Computed values

r2SCAN with a full core hole run on non-crystalline Ga-Zn oxide of metal composition Ga:Zn = 2:1, O atom (neighbours Ga at 1.87 Å (which has 5 O), Ga at 1.92 Å (3 O), Zn at 1.93 Å (4 O); 3.07 Å from the defect) at an O vacancy (charge 0; the missing O was bonded to 3 Ga; nearest metals Ga at 1.6 Å, Ga at 1.7 Å, Ga at 2.4 Å, Ga at 2.8 Å and Zn at 3.1 Å), 1 eV smearing, energy calibration from the experimental ZnO peak position (remark: such values missed their lab check; a learned potential made the glass; includes a lasting rearrangement of the glass) finished: oxygen K-edge photoabsorption onset (defined by σ reaching 0.25 Mb) = 531.98 eV, centroid energy of the O K-edge absorption spectrum between 528 and 548 eV = 538.81 eV, X-ray absorption peak energy E_p (O K edge, 1st of 3 peaks) = 534.6 eV, position of the 2nd of 3 oxygen K-edge absorption peaks = 537.6 eV, oxygen K-edge NEXAFS peak position (3rd peak out of 3) = 540.7 eV
r2SCAN with a full core hole run on a-InGaZnO4, O atom (of those within 4 Å) whose 1s level changes most at an O vacancy (charge +2) (remark: such values missed their lab check; a learned potential made the glass; some sites include a lasting rearrangement of the glass) finished: site-averaged O K-edge XANES onset energy (71 sites, 0.25 Mb cross-section criterion, 1 eV broadening, energy scale aligned with the measured ZnO peak) = 531.89 eV, lowest O K-edge XAS onset energy among 71 sites (at a cross section of 0.25 Mb, broadened by 1 eV, aligned to the experimental ZnO peak) = 530.88 eV, O K-edge onset (σ = 0.25 Mb, 1 eV broadening, calibrated to expt. ZnO peak, max. of 71 sites) = 532.91 eV, 1σ(E_onset) for O K-edge absorption over 71 sites = 0.45 eV, average O K-edge XAS onset for the 5 atoms with 2 In and 1 Ga nearest neighbors (σ_abs = 0.25 Mb, 1 eV broadening, calibrated against the measured peak of ZnO) = 531.38 eV
LAK with a full core hole on r2SCAN geometries run on a-InGaZnO (In:Ga:Zn = 1:4:1), O atom (neighbours Ga at 1.84 Å (which has 4 O), Zn at 1.98 Å (4 O), Zn at 2.09 Å (4 O), Zn at 2.16 Å (4 O)), defect-free, melt-quenched sample 8, broadened by 1 eV, energy scale aligned to the experimental peak of ZnO (remark: such values missed their lab check; a learned potential made the glass) finished: oxygen K-edge photoabsorption onset (defined by σ reaching 0.25 Mb) = 532.34 eV, centroid energy of the O K-edge absorption spectrum between 528 and 548 eV = 538.35 eV, X-ray absorption peak energy E_p (O K edge, 1st of 3 peaks) = 535.1 eV, position of the 2nd of 3 oxygen K-edge absorption peaks = 538.0 eV, oxygen K-edge NEXAFS peak position (3rd peak out of 3) = 545.4 eV